We ran HSE06 on a slab model of the (10-10) surface of Pd2Ga2Al (around 11 Å in thickness, indices relative to the ordered structure's axes, outermost Ga exchanged for Zn) and found that its theoretical E_gap is 0.00 eV.

When the (100) YAgS2 surface (C2) (6.6 Å thick layer) is calculated with HISS, the theoretical E_gap is 3.56 eV.

When a slab model of the (100) surface of ZnIn8 (roughly 10 Å in thickness, a {110} face of the cubic parent, outermost indium substituted with aluminum) is calculated with PBEsol, the theoretical E_gap is 0.00 eV.

We ran HSEsol on the (100) In2Al3P5 surface (C2) (4.4 Å thick layer) and found that its theoretical E_gap is 1.25 eV.

We ran HSE06 on a slab model of the (001) surface of Pd2Au5Ag2 (around 8 Å in thickness, indices relative to the ordered structure's axes, outermost Au exchanged for Hg) and found that its theoretical E_gap is 0.00 eV.

When the (100) CaTl2Br4 surface (C2/m) (18.3 Å thick layer) is calculated with PBEsol, the theoretical E_gap is 3.21 eV.

When a slab model of the (001) surface of ZrAg4 (roughly 14 Å in thickness, a {110} face of the cubic parent, outermost silver substituted with cadmium) is calculated with PBEsol, the theoretical E_gap is 0.00 eV.

We ran HSE06 on ScIrGa (P-62m) and found that its theoretical E_gap is 0.00 eV.

When ErCrO4 (I41/a) is calculated with HSE06 (remark: doubtful), the theoretical E_gap is 1.85 eV.

We ran HISS on a slab model of the (10-10) surface of Hf6Sb2As (~13 Å thick, indexed on the ordered crystal's axes) and found that its theoretical E_gap is 0.00 eV.

We ran HISS+SOC on the (010) Tl2Cu2HfSe4 surface (C2/m) (5.8 Å thick layer) and found that its theoretical E_gap is 1.85 eV.

We ran PBEsol on the (001) Na2ThAg2Se4 surface (C2/m) (20.8 Å thick layer) and found that its theoretical E_gap is 1.10 eV.

We ran HISS on the (100) Cs2OsO2Cl4 surface (I4/mmm) (14.4 Å thick layer) and found that its theoretical E_gap is 4.01 eV.

When antifluorite Mg2Ge (Fm-3m) is calculated with evGW0@r²SCAN, the theoretical E_gap is 0.50 eV. Experiment gives it a band gap of 0.57 eV (CaF2 type, indirect, optical).

When the (0001) surface of Fe2O3 (R-3c) (6.6 Å film) is calculated with PBEsol, the theoretical E_gap is 0.00 eV. As measured, bulk Fe2O3 (R-3c) has a band gap of 2.3 eV (approximate).

When the (100) Ag4ZnIn2 surface (C2/m) (11.9 Å thick layer) is calculated with HSE06, the theoretical E_gap is 0.00 eV.